Crystal & Case & Method & Remark & Molecular adsorption energy (negative if bound) [eV] \\
\hline
a-HfO$_2$ (6.7 OH/nm²) & (tert-butyl)(dimethylamino)dimethylsilane adsorbed, surface cell area 1.19 nm² & rev-vdW-DF2//r2SCAN+rVV10 & not checked against measurements; one patch of a glass that a learned potential made & -0.97 \\